First-principles data

Within PBEsol, triclinic InAu<sub>2</sub>AsS<sub>4</sub> (P1) is found to have a bulk modulus of 17 GPa.
ZrPt2Ag (I4/mmm) was studied in PBEsol, where its bulk modulus equals 206 GPa.